{"compound": "monoclinic Cr2TaS6", "space_group": "C2/m, monoclinic", "method": "r2SCAN+rVV10", "resistivity × MFP, worst axis [×10⁻¹⁶ Ω m²]": 411}